Computed values

At the HSE06-D3//r2SCAN+rVV10 level, OH on the AlN(0001) surface with 3/4 ML NH2 and 1/4 ML NH3 on the top Al atoms (molecular adsorption, coverage 1.00 nm⁻²) (remark: not checked against measurements; the slab has an unscreened polarization field) shows a binding energy to the surface (negative if bound) of -0.56 eV.

At the r2SCAN-D4/SMD//B3LYP-D4 level, Si-N bond breaking by acid hydrolysis (H3O⁺ in water, Si3N4 cluster model Si(OH)3-NH2) (with 4 extra explicit water molecules and 1 M etchant, via an associative route) (remark: this method missed its lab check; in ωB97M-V/SMD it lies below a neighboring minimum, so is no barrier from that side) shows a Gibbs free energy of the second transition state (H transfer) relative to the separated reactants at 25 °C of -20.1 kJ/mol.

According to r2SCAN ΔSCF on r2SCAN+rVV10 geometries, a C atom (in CH3Al; bonded to 3 H and Al) of reacted AlHMe2 (split into CH4Al (on Si) and CH3 (on Si)) on bare Si(100), with buckled dimers (p(2×2)) (coverage 0.85 per nm²) (remark: not checked against measurements; other products may be lower) has a core-level C 1s binding-energy shift (relative to C bonded to 3 H and Al in gaseous AlHMe2) of -0.90 eV, an initial-state part of the C 1s shift (relative to C bonded to 3 H and Al in gaseous AlHMe2) of 0.97 eV and a final-state (screening) part of the C 1s shift (relative to C bonded to 3 H and Al in gaseous AlHMe2) of -1.87 eV.

According to r2SCAN+rVV10//rev-vdW-DF2, MoO(OH)Cl(ad) → MoO(OH)(ad) + Cl(ad) on β-Mo2N(001) (Mo/N-terminated) (remark: the same calculation in rev-vdW-DF2 missed its lab check) has an intrinsic activation energy of the surface step, from the adsorbed reactant of 0.21 eV.